First-principles data

- tetragonal intermetallic Mg2YCo2 in I4/mmm: HSE06 electronic DOS in a window of about ±0.2 eV centered on the Fermi energy 0.527 states/eV per atom, spin polarisation near the Fermi level -3.95 %, largest atomic spin magnetic moment 2.040 μB
- monoclinic Y2O3 in C2/m: PBEsol one-third of the trace of the high-frequency dielectric tensor 4.410, orientationally averaged refractive index in the long-wavelength limit 2.100; vs lab value: refractive index = 1.97 (B, at 589 nm); Y2O3 (Ia-3): electronic permittivity = 3.64
- orthorhombic scandium aluminum nitride ScAl2N3 in Immm: HSE06 calculated direct band gap 3.494 eV
- monoclinic VSnS3Se in Pm: SCAN (remark: doubtful: it includes the strain energy of another functional's geometry) formation energy -0.6 eV/atom
- tetragonal BiSbO4 in I4_1/a: r2SCAN conduction-band effective mass 0.72 m_e
- LuAlWO6 in P312: PET-MAD-S 1.6 (machine-learned potential) average volume per atom 11 Å^3/atom
- tetragonal intermetallic Ti8Fe2ZnCd in I4/mmm, +1.5% strain along [001], no Poisson relaxation: r2SCAN (remark: without LO-TO splitting) highest phonon wavenumber at q = 0 (without LO–TO splitting) 337 cm^-1
- tetragonal cesium gold cadmium iodide Cs2AuCdI in P4/nmm, under 6 GPa pressure: HSE06 calculated band gap Eg 0.0 eV